Computed values

Na substituting for Ca in Ca2Al2O5 (Ima2) (1 in 8) was studied in DD-r2SCANH (remark: doubtful), where its net spin moment of the cell equals 0.500 μB and its largest spin moment on one atom equals 0.076 μB. Within HSE06, SrLa3Ti4O12 (Pmm2) is found to have a density of states within about 0.4 eV of the Fermi level of 0.295 states/eV per atom. CuSr2O2Br (R-3m) was studied in r2SCAN+D3(BJ)-ATM, where its calculated widest gap near the Fermi level equals 2.876 eV and its calculated gap between filled and empty levels equals 2.876 eV. The Sb_Se defect (site 3 of 4) in HgCd5Se6 (R3) (1-in-12 replacement) was studied in r2SCAN+D3(BJ), where its substitution energy equals 2.49 eV. Within PBEsol, Sn2SeSO10 (C2) is found to have a static permittivity of 9.1. Within PBEsol, the Ga_Sn defect (site 2 of 4) in ordered Sn0.4Ge0.2Si0.4 (P1) (1-in-12 replacement) (remark: doubtful) is found to have a substitution energy of -0.05 eV. Within BEEF-vdW, Co2Ge (P4/nmm) is found to have a density of states within about 0.4 eV of the Fermi level of 1.099 states/eV per atom, a spin polarisation near the Fermi level of -62.66 % and a largest spin moment on one atom of 0.992 μB. ThOHCl (R-3m) was studied in HSE06+D3(BJ), where its mean electron mass equals 2.61 electron masses. An atomically thin sheet of Mo2WS5Te (Cm) (3-layer) was studied in rVV10 (remark: doubtful), where its work function equals 3.87 eV. Within PBEsol, Lu7LaSi8O28 (P1) (remark: doubtful) is found to have a hole mass (harmonic mean over directions) of 4.917 m_e. Within r2SCAN, the (11-20) surface plane of Ba2NH (P-3m1) (3.9 Å thick film) is found to have an electron affinity of 0.85 eV. PbIn2HgBr4 (C2/m) was studied in r2SCAN, where its mean electron mass equals 0.36 electron masses. Within PBEsol, Ta2TiC2 (C2/c) is found to have a density of states within about 0.4 eV of the Fermi level of 0.491 states/eV per atom. The (001) surface plane of SnCr4S8 (F-43m) (10.0 Å thick film) was studied in PBEsol, where its surface energy equals 0.34 J/m². half-Heusler PbPtHf was studied in PBEsol, where its calculated band gap equals 0.75 eV. ordered Li2BaAs0.5P1.5 (Amm2) was studied in PBEsol, where its bulk modulus equals 46 GPa.